First-principles data

crystal, symmetry, case, functional, result
ordered LiTa0.5Nb0.5O3, Amm2, "(010) slab, d_slab = 10.0 Å", GGA-PBE, electron affinity 4.53 eV
monoclinic titanium monoxide, -, "(100) slab, d_slab = 12.3 Å", GGA-PBEsol, mean distance to the nearest neighbour 2.021 Å; distance between the film's outermost nuclei 10.43 Å; shortest distance between two atoms 1.952 Å
PaPt3, P6_3/mmc, -, r²SCAN, volume 18.0 Å³/atom
PbSnSSe, R3m, "(11-20) slab, d_slab = 8.5 Å", DFT-LDA, ionization energy 4.80 eV